D022 titanium trialuminide in #139, uniaxial strain ∥ [001]: +0.8% by PET-MAD-S 1.6 (machine-learned potential) -> softest optical mode frequency at q = 0 (negative if unstable) 200.9 cm^-1